Computed values

DFT-r2SCAN run on Nb7MoCo8Sn8(100) (space group F-43m, #216), no spin finished: γ_surf = 2.3 J/m2